Computed values

Within ωB97X-D3(BJ), the product complex of the gas-phase ligand exchange GaF3 + Al(CH3)3 → Ga(CH3)F2 + Al(CH3)2F (singlet) is found to have a Ga–F distance (bond broken in the reaction) of 1.93 angstrom, a Mayer bond index of the Ga-F bond that the reaction cleaves of 0.48, an Al–C distance (bond broken in the reaction) of 4.25 angstrom, a Mayer bond index of the Al-C bond that the reaction cleaves of 0.00, a Ga–C distance (bond formed in the reaction) of 1.93 angstrom and a MBO of the Ga–C bond that forms in the reaction of 1.13.

the TS of the silylation GaF$_{3}$(g) + SiH$_{2}$Cl$_{2}$(g) → Ga(SiHCl$_{2}$)F$_{2}$(g) + HF(g) (singlet path) was studied in ωB97X-D3(BJ), where its breaking Ga–F bond length equals 1.92 angstrom, its Mayer bond order of the breaking Ga–F bond equals 0.57, its breaking H–Si bond length equals 1.87 angstrom, its Mayer bond order of the breaking H–Si bond equals 0.39, its Ga-Si distance (forming bond) equals 2.62 angstrom and its Mayer bond order of the incipient Ga···Si bond equals 0.49.

Within PBE0-D3(BJ), gaseous GaF3(NMe3) is found to have a Ga-L bond length (L bound through F) of 1.754 angstrom, a Ga-L bond length (L bound through N) of 2.030 angstrom, an IAO partial charge of the central Ga atom of 1.43 e and a QTAIM atomic charge q(Ga) at the central atom of 2.04 e.

the gas-phase ligand exchange GaF3 + TiCl4 → GaClF2 + TiCl3F was studied in ωB97X-D3(BJ), where its length of the reacting Ga–F bond in the first reactant equals 1.73 angstrom, its Mayer bond order of the reacting Ga-F bond in the first reactant equals 1.06, its atomic charge of Ga in the first reactant from Hirshfeld population analysis equals 0.83 e, its r(Ti-Cl) for the reacting bond of reactant 2 equals 2.16 angstrom, its Ti-Cl Mayer BO (reacting bond, reactant 2) equals 1.20 and its Hirshfeld charge at the Ti center of the second reactant equals 0.42 e.

Within ωB97X-D3(BJ), gaseous GaF2Br⁻ (doublet, anion of: bromodifluorogallium) is found to have a centre-to-ligand Ga–F distance of 1.819 angstrom, a R_Ga–Br of 2.427 angstrom, a θ(Br–Ga–F) of 107 degrees and an angle F-Ga-F of 106 degrees.

gaseous GaF2Cl⁻ (doublet, anion of: chlorodifluorogallium) was studied in ωB97X-D3(BJ), where its centre-to-ligand Ga–F distance equals 1.820 angstrom, its R_Ga–Cl equals 2.269 angstrom, its θ(Cl–Ga–F) equals 107 degrees and its angle F-Ga-F equals 106 degrees.

the complex of GaClF$_{2}$ with BCl$_{2}$F formed when GaF$_{3}$ and BCl$_{3}$ exchange ligands in the gas phase (singlet) was studied in ωB97X-D3(BJ), where its Ga–F distance (bond broken in the reaction) equals 4.72 angstrom, its Mayer bond index of the Ga-F bond that the reaction cleaves equals 0.00, its B–Cl distance (bond broken in the reaction) equals 4.22 angstrom, its Mayer bond index of the B-Cl bond that the reaction cleaves equals 0.00, its Ga–Cl distance (bond formed in the reaction) equals 2.11 angstrom and its MBO of the Ga–Cl bond that forms in the reaction equals 1.15.

the initial complex formed between GaF$_{3}$ and CH$_{3}$OH in the gas phase before protolytic cleavage to Ga(CH$_{3}$O)F$_{2}$ and HF (singlet) was studied in ωB97X-D3(BJ), where its Ga–F distance (bond broken in the reaction) equals 1.76 angstrom, its Mayer bond index of the Ga-F bond that the reaction cleaves equals 0.97, its H–O distance (bond broken in the reaction) equals 0.97 angstrom, its Mayer bond index of the H-O bond that the reaction cleaves equals 0.94, its Ga–O distance (bond formed in the reaction) equals 2.01 angstrom and its MBO of the Ga–O bond that forms in the reaction equals 0.46.

Within ωB97X-D3(BJ), the gas-phase abstraction GaF3 + SiH3 → GaF2 + SiH3F is found to have a length of the reacting Ga–F bond in the first reactant of 1.73 angstrom, a Mayer bond order of the reacting Ga-F bond in the first reactant of 1.06 and an atomic charge of Ga in the first reactant from Hirshfeld population analysis of 0.83 e.

Within PBE0-D3(BJ), gaseous GaF3(NH2Me) is found to have a Ga-L bond length (L bound through F) of 1.751 angstrom, a Ga-L bond length (L bound through N) of 2.031 angstrom, an IAO partial charge of the central Ga atom of 1.46 e and a QTAIM atomic charge q(Ga) at the central atom of 2.05 e.

gaseous [GaFCl2]2 was studied in PBE0-D3(BJ), where its Ga-L bond length (L bound through F) equals 1.910 angstrom, its Ga-L bond length (L bound through Cl) equals 2.095 angstrom, its IAO partial charge of the central Ga atom equals 1.05 e, its QTAIM atomic charge q(Ga) at the central atom equals 1.82 e and its separation of the two central atoms equals 2.940 angstrom.